First-principles data

## nitrided SiO2 on the polar faces of 4H-SiC, interstitial H (charge +1; 2.3 Å into the 4H-SiC from the interface at the C face (000-1) of 4H-SiC; nearest its centre are H at 0.0 Å, C at 1.1 Å and Si at 2.0 Å) in a stack
PBEsol on HSE06 geometries results
remark: atoms' shifts narrowly missed their lab check; one small model of the interface
initial-state C 1s BE with the defect minus that without it, for one atom 1.1 Å from the defect center: 0.13 eV
initial-state Si 2p BE with the defect minus that without it, for one atom 2.0 Å from the defect center: 1.52 eV
defect-induced initial-state Si 2p binding-energy shift averaged over 3 atoms 2.4 Å from the defect center: 0.12 eV
initial-state N 1s BE with the defect minus that without it, for one atom 2.5 Å from the defect center: 0.86 eV
defect-induced initial-state C 1s binding-energy shift for one atom 2.5 Å from the defect center (lower-valued of 2 site types at that distance): 0.61 eV
defect-induced initial-state C 1s binding-energy shift for one atom 2.5 Å from the defect center (higher-valued of 2 site types at that distance): 0.67 eV